Q: What does r²SCAN+rVV10 give for a single Ag atom adsorbed on the Cu(100) surface at a biaxial tensile strain of 3%?
A: The nearest-neighbor Cu distance at the lowest-energy site is 2.56 Å, the vertical adatom height in the most favourable adsorption site, referenced to the clean surface's outermost atom is 1.77 Å, the Bader charge q in the most favorable site is -0.07 e and the unsigned Hirshfeld spin moment of the adatom in its ground-state adsorption site is 0.00 μ_B.